DFT results

Crystal & Space group & Theory & Mean interatomic distance between fluorine and its 9 nearest neighbouring atoms [angstrom] & Mean interatomic distance between hydrogen and its 9 nearest neighbouring atoms [angstrom] \\
\hline
La$_4$H$_{11}$F & #8 & HSE06 & 2.594 & 2.502 \\